PBE0-D3(BJ)//ωB97X-D3(BJ) run on the gas-phase protolysis Mo(CH2CHCH2)4 + HI → Mo(CH2CHCH2)3I + CH3CHCH2 (remark: the same calculation in ωB97M-V missed its lab check on transition metals' reaction enthalpies) finished: molar reaction enthalpy Δ_rH at T = 298 K = -80.5 kJ mol⁻¹
r2SCAN + Boltzmann transport with a constant mean free path run on Ta2NiSe7 (space group C2/m), r²SCAN geometry, b < a < c setting (remark: this method missed its lab check; without dispersion, so weakly bound layers or chains may lie too far apart; so anisotropic that a polycrystal's value can lie far from the mean) finished: apparent carrier concentration from the magnitude of the mean Hall coefficient at 295 K = 0.154 ×10²² cm⁻³, Hall mobility at 295 K divided by the mean free path in nm = 2.94 cm² V⁻¹ s⁻¹
rev-vdW-DF2 run on bare Ag(111), band of the antisymmetric C-H stretch of CH3 bonded to N (4 modes per cell) at the reacting site after the step SiMe3(NMe2) → SiMe3* + NMe2*, 1.2 nm² cell (remark: the product may have lower forms) finished: mean length of the bonds involved in the stretch = 1.110 Å
r2SCAN+rVV10 run on amorphous SiOCN with 11 at.% H (Si40O40N18C10H14 model), reaction Si-O + HBr → Si-Br + H-O of one molecule with one Si-O bond, at one 1.67 Å bond picked for a low product, with the attacked Si bonded to 3 O and 1 C, and the leaving O to 2 Si at an angle of 153° to the bond, with the molecule beside it, before it reacts (remark: the glass is a bond-switching model) finished: atoms-in-molecules (AIM) charge on the Si undergoing attack = 3.13 e, net Bader charge on the departing O = -1.64 e, Bader charge of the molecule-derived Br = -0.19 e, q_Bader(transferred H) = 0.20 e